Calculated properties

tetragonal Ga4AgIr3La2 (P-4m2), Ir_i^×, 30-atom supercell by DFT-PBEsol → N(E) within ~0.4 eV of EF 0.576 states/eV per atom
(10-10)-oriented rhombohedral GaAg2PdY4 surface (R-3m), slab thickness = 5.8 Å by DFT-r2SCAN → average nearest-neighbor distance 2.877 Å, separation of the film's two opposite outermost atomic planes 4.274 Å, minimum distance between any two atoms 2.760 Å
hexagonal Zr2BTe (P6_3/mmc), Vac_Te^×, 32-atom supercell, elemental reference states by DFT-HSE06 (remark: doubtful: it includes the strain energy of another functional's geometry) → formation enthalpy 3.59 eV
Hf8InGa3C4 (Imm2) by DFT-PBEsol → formation enthalpy -0.81 eV atom⁻¹
(110)-oriented cubic PtSrBa surface (F-43m), slab thickness = 21.0 Å by DFT-r2SCAN → work function 2.42 eV
Ag2GaAlO4 (I-4), Zn substituting for Ga, 1 in 4 by DFT-r2SCAN → unit-cell edge length a 5.017 Å, c-axis length 8.305 Å, average nearest-neighbor distance at the 4-coordinate dopant site 1.940 Å, volume change per atom -0.119 %
rhombohedral Mn3Ta2Ge (R-3m), Mo_Ta, substituted fraction x = 1/8 by PET-OMat-S (machine-learned potential) → ΔE_sub 0.44 eV
GaZn2Au, slab model of the (110) surface, thickness ≈ 7 Å, Hf substituted for the outermost Au by WC → N(E) within ~0.2 eV of EF 0.518 states/eV per atom
tetragonal Ni9MoTi2 (P4/mmm), Ni_Ti^×, 48-atom supercell, elemental reference states by DFT-r2SCAN → formation enthalpy 0.80 eV
trigonal Zr5Te6 (P-3m1), S_Te (site 3 of 3), substituted fraction x = 1/18 by DFT-r2SCAN → ΔE_sub -0.91 eV
rhombohedral InCuGe2O6 (R3), Pb_Cu, substituted fraction x = 1/4 by PET-OMat-S (machine-learned potential) → ΔE_sub 0.25 eV
(10-10)-oriented hexagonal AlIn2As3 surface (P6_3mc), slab thickness = 7.3 Å by HLE17 → CBM depth below vacuum 4.83 eV